Calculated properties

## cleavage of the Si–Si bond in the Si cluster model SiF₃-SiH(SiH₃)₂ by aqueous F⁻, 3 additional explicit water molecules, 1 M etchant, associative mechanism
r2SCAN-D4/SMD//B3LYP-D4 results
remark: this method missed its lab check; the change with temperature is unreliable
decadic logarithm of the Eyring–Polanyi rate per bond in s⁻¹ at 80 °C with etchant at 1 mol dm⁻³: 5.4

## oxygen interstitial in the subsurface region of Ru(101̄0), O coverage 10.1 atoms/nm² (7 per cell), most weakly bound atom at its most stable subsurface site within 2.15 Å of the surface, the rest staying adsorbed
rev-vdW-DF2 results
vibrational wavenumber of O in the frozen host (lowest of its three modes): 550 cm-1
second lowest of the three O normal-mode frequencies in a rigid host: 580 cm-1
frozen-host frequency of the hardest of the three vibrational modes of the oxygen atom: 657 cm-1

## pristine (1̄11) facet of m-ZrO₂, F atom (bonded to Si, and to Zr of the surface; F-Si 1.67 Å, F-surface Zr 2.35 Å) of intact adsorbed SiF4, coverage = 0.75/nm2
PBEsol ΔSCF on r2SCAN+rVV10 geometries results
remark: its lab check passed, but had no case like this; at best metastable, as a reacted form is lower
F 1s core-level binding energy (CLBE, from the surface's pre-adsorption vacuum level, aligned to one measured peak): 691.73 eV

## molybdenum hemicarbide (space group Pbcn), Ir atom occupying a Mo lattice site
DFT (r2SCAN) results
remark: not checked against measurements
defect formation energy of dissolved Ir, chemical potentials fixed by bulk Ir and bulk Mo: 1.19 eV